PBEsol predicts that the cubic Fe2PbRu(110) surface (Fm-3m, #225) (4.3 Å film) has a net magnetic moment μ of 1.52 μ_B/atom. PBE gives the fcc Fe(001) surface (14.0 Å film) (remark: not the ground state) a net magnetic moment μ of 2.45 μ_B/atom. RPBE predicts that FeCo2Ni2 (C2/m) has a net magnetic moment μ of 1.42 μ_B/atom. AM05 predicts that VAlBi (P3112) has a net magnetic moment μ of 0.18 μ_B/atom. PBEsol gives the (11-20) surface of CdNiSe2 (R3m) (6.1 Å film) a net magnetic moment μ of 0.15 μ_B/atom. WC predicts that monoclinic CoFe2Mn2 (C2/m, #12) has a net magnetic moment μ of 1.66 μ_B/atom. r2SCAN gives trigonal Fe2Mn (P-3m1, #164) a net magnetic moment μ of 1.90 μ_B/atom. LDA gives Au4CoCuSn2 (I4mm) a net magnetic moment μ of 0.14 μ_B/atom.